DFT results

Task: estimate the r²SCAN+rVV10 result for the reaction Si3H8(g) + H* → SiH3* + Si2H6(g) (exchange with a surface group; the molecule's Si atom gives one of its own H atoms to the leaving group, and takes the surface's) at a surface Si atom at a step's edge on H-covered Si(001)-2×1 with unrebonded SB steps (4.73 nm² cell).
Answer: zero-point correction to Ea from the adsorbed state -0.04 eV, ZPE contribution to the saddle-point energy relative to the separated reactants -0.01 eV, zero-point energy correction to the adsorption energy before reaction 0.03 eV and ΔZPE of reaction (separated reactants → separated products) 0.01 eV

Task: estimate the r²SCAN+rVV10 result for the reaction O-Hf(OMe)3* → O-HfH(OMe)2* + H2C=O (β-hydride elimination; following O-H* + Hf(OMe)4 → O-Hf(OMe)3* + MeOH; the grafted Hf is bonded to one O and one OH of the surface) on α-cristobalite SiO2(101) surface with a single-silanol density of 4.9 nm⁻² (1.63 nm² cell) (remark: the saddle may be that of another motion).
Answer: ZPE correction to Ea -0.17 eV